Simulation summary

With r2SCAN, we obtain for Cs₂NaAuF₆ (cesium sodium gold fluoride) (I4/mmm) a bulk elastic modulus of 31 GPa.
Calculations on KLi₂AsO₄ (I-42m) with r2SCAN + SOC yield a spin splitting of the valence band of 0.00 meV and a magnitude of the conduction-band spin splitting of 0.00 meV.